Calculated properties

compound	space group	method	remark	result
LiBi	R-3m	TPSS	-	ΔEf -0.4 eV per atom
Ti₈SiGeC₄S₂	#44	vdW-DF3-opt2	-	calculated band gap Eg 0.0 eV
Pd₅Cu	#187	EAM (force field)	-	average volume per atom 14 Å³ per atom
Fr₃RbNa₂BiAs	#156	HSE	-	calculated smallest direct gap 0.207 eV
Pd5Hg	C2/m	GGA-PBEsol	without LO-TO splitting	highest Γ-point phonon frequency 213 cm^-1
Ni₂AgIn₄	#166	SevenNet-0 (machine-learned potential)	-	bulk modulus B0 74 GPa
Al₃B₄N₆As	#160	PET-MAD-S 1.6 (machine-learned potential)	-	lowest q = 0 optical phonon frequency ν_opt (minus sign if imaginary) 69.97 cm^-1
ThCuNO	P4/nmm	GGA-PBEsol	doubtful: the gap is so narrow that the bands may be inverted	reciprocal of the direction-averaged inverse hole effective mass 0.436 m_e